Calculated properties

r²SCAN-D4//ωB97X-D3(BJ) gives cleavage of the IrF–F bond in gas-phase IrF2 (remark: not checked against measurements) a D_0 of 4.77 eV. PBE0-D3(BJ)//ωB97X-D3(BJ) gives cleavage of the CHCC–CH bond in gas-phase C4H2 (parent molecule: butadiyne) (remark: not checked against measurements) a D_0 of 8.85 eV. CCSD(T)//ωB97X-D3(BJ) predicts that the gas-phase dissociation SiH(OH) → SiH + OH (remark: not checked against measurements) has a D_0 of 5.13 eV. PBE0-D3(BJ)//ωB97X-D3(BJ) gives the gas-phase dissociation Hf(NH2)3(NMe2) → Hf(NH2)3 + NMe2 (remark: not checked against measurements) a D_0 of 3.87 eV. PBE0-D3(BJ)//ωB97X-D3(BJ) gives the gas-phase dissociation SnMe3Ph → SnMe3 + Ph (remark: not checked against measurements) a D_0 of 3.30 eV. r²SCAN-D4//ωB97X-D3(BJ) gives the gas-phase dissociation InMe(vinyl) → InMe + C2H3 (remark: not checked against measurements) a D_0 of 1.40 eV. CCSD(T)//ωB97X-D3(BJ) predicts that the symmetric cleavage of gas-phase CH2ClCH2Cl to give CH2Cl + CH2Cl (parent molecule: 1,2-dichloroethane) (remark: not checked against measurements) has a D_0 of 3.70 eV. r²SCAN-D4//ωB97X-D3(BJ) gives the gas-phase dissociation AuMe(PMe3) → Au(PMe3) + CH3 (remark: not checked against measurements) a D_0 of 3.05 eV. PBE0-D3(BJ)//ωB97X-D3(BJ) predicts that the gas-phase dissociation GeMe3(OCH2CF3) → GeMe2(OCH2CF3) + CH3 (remark: not checked against measurements) has a D_0 of 3.33 eV. r²SCAN-D4//ωB97X-D3(BJ) predicts that cleavage of the HfF4–AsH3 bond in gas-phase HfF4(AsH3) (remark: not checked against measurements) has a D_0 of 0.30 eV. B2GP-PLYP-D3(BJ)//ωB97X-D3(BJ) predicts that the gas-phase dissociation CF3COMe → CH3C(O)CF2 + F (parent molecule: 1,1,1-trifluoroacetone) (remark: not checked against measurements) has a D_0 of 4.91 eV. r²SCAN-D4//ωB97X-D3(BJ) predicts that cleavage of the CF3CO–CF3 bond in gas-phase (CF3)2CO (parent molecule: hexafluoroacetone) (remark: not checked against measurements) has a D_0 of 3.22 eV.